DFT results

Q: What does DFT (LDA) give for the (100) surface of Ti3CN2 (space group C2/m) (13.5 Å film)?
A: The work function Φ is 3.88 eV.

Q: What does revPBE give for the (100) surface of Nb2AsP (space group Imm2) (8.5 Å film)?
A: The work function Φ is 4.48 eV.

Q: What does DFT (LDA) give for the CoNiGeSi (100) surface (space group P2_1, no. 4) (13.7 Å thick)?
A: The work function Φ is 4.86 eV.

Q: What does DFT-PBE give for a (100) thin film of titanium monosilicide (TiSi) (≈7 Å thick, Ti → Hf substitution at the outermost Ti sites)?
A: The work function Φ is 3.66 eV.

Task: estimate the r2SCAN+D3(BJ) result for a nanosheet of MoReS4 (space group Pm, no. 6) (2 ML) (remark: doubtful: the result may have an error that comes from the set-up or the analysis).
Answer: work function Φ 4.54 eV

Q: What does vdW-DF-cx give for the α-molybdenum diboride (11-20) surface (10.6 Å thick)?
A: The work function Φ is 5.40 eV.

Task: estimate the PBE+D3(BJ) result for a sheet of NbSSe (space group P63mc) (1 layer) (remark: doubtful).
Answer: work function Φ 5.60 eV

Q: What does DFT-PBE give for a sheet of TiSn2Se6 (space group R-3) (1 layer)?
A: The work function Φ is 5.76 eV.

Q: What does DFT-r2SCAN give for a nanosheet of HfZrVTe6 (space group Cm, no. 8) (2 ML)?
A: The work function Φ is 5.16 eV.

Task: estimate the SCAN result for the Co2CSe (100) surface (space group Pmn2_1, no. 31) (8.3 Å thick) (remark: doubtful).
Answer: work function Φ 5.33 eV

Task: estimate the HSE06+D3(BJ)-ATM result for the TiVO4 (010) surface (space group Pmn2_1, no. 31) (11.1 Å thick).
Answer: work function Φ 4.96 eV

Q: What does DFT-PBEsol give for the TiMoC (100) surface (space group I-4m2, no. 119) (4.2 Å thick)?
A: The work function Φ is 3.99 eV.

Q: What does DFT-PBEsol give for the (110) surface plane of copper (Cu) (space group Fm-3m, no. 225) (13.9 Å thick)?
A: The work function Φ is 4.46 eV.
Experiment gives the (110) surface of Cu (Fm-3m) a work function of 4.7 eV (fcc, (110) face).

Q: What does WC give for the (100) surface of alpha-TiO (space group C2/m) (7.9 Å film)?
A: The work function Φ is 2.62 eV.
Experimentally, TiO (phase not stated) has a work function of 4.7 eV (photoemission spectroscopy).

Task: estimate the DFT-PBE result for the epsilon-Cu3Sn (100) surface (space group Pmmn, no. 59) (4.3 Å thick).
Answer: work function Φ 4.45 eV

Q: What does DFT-PBE give for the NaMoO2 (11-20) surface (space group R-3m, no. 166) (7.1 Å thick)?
A: The work function Φ is 2.32 eV.

Task: estimate the optB86b-vdW result for the D019 Zr3Al (0001) surface (7.5 Å thick).
Answer: work function Φ 4.09 eV

Task: estimate the DFT-PBE result for a (110) thin film of Li2AgCd (≈9 Å thick, Ag → Hg substitution at the outermost Ag sites).
Answer: work function Φ 3.83 eV

Q: What does PBEsol+U give for vanadium substituting for Mo in a sheet of ordered W0.5Mo0.5S2 (in-plane strain ε_xx = ε_yy = +2%, 25% V)?
A: The work function Φ is 5.76 eV.

Task: estimate the DFT (LDA) result for the MoW5 (010) surface (space group Cmmm, no. 65) (13.5 Å thick).
Answer: work function Φ 4.70 eV

Task: estimate the SCAN result for the C2Si (11-20) surface (space group P3m1, no. 156) (7.4 Å thick).
Answer: work function Φ 4.89 eV

Q: What does DFT-PBE give for the FeNiB2 (010) surface (space group Amm2, no. 38) (7.3 Å thick)?
A: The work function Φ is 4.69 eV.

Task: estimate the DFT-r2SCAN result for a (001) thin film of MgHg2 (~14 Å thick, indexed on the ordered crystal's axes, outermost Hg replaced by Cd).
Answer: work function Φ 3.98 eV

Task: estimate the RPBE result for a (10-10) film of Al (about 7 Å thick, with Ru for the outermost Al).
Answer: work function Φ 4.08 eV